Simulation summary

Task: estimate the r2SCAN result for Hf$_6$Fe$_{16}$Si$_7$ [Fm-3m].
Answer: E$_f$ -0.40 eV/atom

Q: What does r2SCAN+rVV10 give for Sr4SbNTe [Cmcm]?
A: The E$_f$ is -1.39 eV/atom.

Task: estimate the r2SCAN result for Sr3Pd2Au [Cmmm].
Answer: E$_f$ -0.63 eV/atom

Q: What does r2SCAN give for Sc4ZrCo5 [P4/mmm]?
A: The E$_f$ is -0.31 eV/atom.

Task: estimate the r2SCAN result for NbNi9Cu2 [P4/mmm].
Answer: E$_f$ -0.05 eV/atom

Task: estimate the r2SCAN+rVV10 result for C8H10Cl2MnN4O2 [C2/c].
Answer: E$_f$ -0.40 eV/atom

Task: estimate the r2SCAN+rVV10 result for Er5Bi3 [Pnma].
Answer: E$_f$ -0.83 eV/atom

Task: estimate the r2SCAN+rVV10 result for C$_2$H$_4$N$_5$NaO$_6$ [C2/c].
Answer: E$_f$ -0.52 eV/atom

Task: estimate the r2SCAN+U result for CaMnTeO$_6$ [P-31c].
Answer: E$_f$ -2.05 eV/atom

Q: What does r2SCAN give for Y8CP3S3 [R-3m]?
A: The E$_f$ is -1.78 eV/atom.

Q: What does r2SCAN+U give for K3NaNp2O6 [C2/c]?
A: The E$_f$ is -2.66 eV/atom.

Q: What does r2SCAN give for Ca$_2$Au$_{17}$ [R-3m]?
A: The E$_f$ is -0.26 eV/atom.

Q: What does r2SCAN give for Ca3Mg2Cu [Cmcm]?
A: The E$_f$ is 0.01 eV/atom.

Task: estimate the r2SCAN result for TbHS [P-6m2].
Answer: E$_f$ -1.80 eV/atom

Task: estimate the r2SCAN+U result for ZrTiMoO$_6$ [Pc].
Answer: E$_f$ -3.00 eV/atom

Task: estimate the r2SCAN result for Pt$_3$B [P6$_3$22].
Answer: E$_f$ -0.19 eV/atom

Task: estimate the r2SCAN result for Ni$_3$Ga$_7$ [Im-3m].
Answer: E$_f$ -0.31 eV/atom

Q: What does r2SCAN+rVV10 give for monoclinic CsAsP2Se7 [C2]?
A: The E$_f$ is -0.36 eV/atom.

Task: estimate the r2SCAN result for BiSc$_2$SbO$_8$ [Cmmm].
Answer: E$_f$ -2.35 eV/atom

Task: estimate the r2SCAN result for orthorhombic Zr2ZnB2 (zirconium zinc boride) [Cmmm].
Answer: E$_f$ -0.76 eV/atom

Task: estimate the r2SCAN result for MnRh2Ir [P4/mmm].
Answer: E$_f$ -0.23 eV/atom

Q: What does r2SCAN give for ordered Cs$_{1.5}$Rb$_{0.5}$ZnGe [Pm]?
A: The E$_f$ is -0.19 eV/atom.

Task: estimate the r2SCAN+rVV10 result for C$_{18}$H$_{34}$MnN$_4$O$_{14}$ [P-1].
Answer: E$_f$ -0.62 eV/atom

Task: estimate the r2SCAN result for Ra$_2$CaUO$_6$ [C2/m].
Answer: E$_f$ -3.34 eV/atom